Computed values

At the HSE06 level, a complex of an Y-for-Zr substitution and a C-for-O substitution in monoclinic zirconium dioxide (charge 0, spin 1/2, on the O site with 3 Zr at a mean 2.09 Å, about C1 symmetry, nucleus: Zr with 6 O at 2.09 to 2.31 Å and 1 C at 2.25 Å, 2.25 Å from the atom with the most spin) (remark: the isotropic part lacks core polarization) shows a ⁹¹Zr anisotropic hyperfine coupling constant b (A∥ = a + 2b) of -1.33 MHz. According to HSE06, a complex of H at an interstitial site and a Ta-for-Hf substitution in ordered Hf0.5Zr0.5O2 [Pc, No. 7] (polar orthorhombic phase, Hf and Zr in alternate (001) planes, charge +1, spin 1/2, about C1 symmetry, nucleus: Zr with 7 O at 2.04 to 2.25 Å, 3.46 Å from the atom with the most spin) (remark: hardly checked against measurements for such a metal; this charge is never the stable one; the isotropic part lacks core polarization) has a ⁹¹Zr anisotropic hyperfine coupling constant b (A∥ = a + 2b) of -0.39 MHz.